When Fe3P [I-4] is calculated with DFT (PBE), the modulus of elasticity in shear (isotropic) is 75.5 GPa, the polycrystalline elastic modulus E is 199 GPa, the orientation-averaged Poisson's ratio is 0.320, the elastic stiffness constant C11 is 251 GPa, the elastic stiffness constant C12 is 166 GPa and the elastic stiffness constant C13 is 133 GPa.
When rock-salt BaS [Fm-3m] is calculated with PET-OMat, Reuss's bound at 300 K, on a structure that the potential relaxed and DFT didn't, the incompressibility is 39 GPa. As measured, it has a bulk modulus of 55.6 GPa.